DFT results

the (10-15)[1-210] symmetric tilt boundary in hexagonal close-packed Ru (tension ⊥ GB, T = 0 K, fixed lateral cell, 60-site bicrystal, min. width 2.7 Å, GB–GB distance 12 Å, E_cut 450 eV, ε vs. clean bicrystal length, tension > 0) was studied in RPBE (remark: not fully relaxed), where its stress along the loading direction at 9.75% strain equals 16.4 GPa, its stress along the loading direction at 10.5% strain equals 16.1 GPa, its stress along the loading direction at 12% strain equals 16.5 GPa, its stress along the loading direction at 15% strain equals 13.2 GPa and its stress along the loading direction at 18% strain equals 15.8 GPa.
the Σ7 (321)[-111] symmetric tilt grain boundary in fcc Cu (pulled along its normal at 0 K with the lateral lattice held, 50-site bicrystal 4.4 Å across at its narrowest with boundaries 12 Å apart, 450 eV cutoff, strain counted from the clean bicrystal's length, tension positive) was studied in DFT (PBEsol), where its stress along the loading direction at 0% strain equals -0.2 GPa, its stress along the loading direction at 3% strain equals 5.6 GPa, its stress along the loading direction at 6% strain equals 10.1 GPa, its stress along the loading direction at 9% strain equals 13.7 GPa, its stress along the loading direction at 12% strain equals 16.4 GPa and its stress along the loading direction at 15% strain equals 17.4 GPa.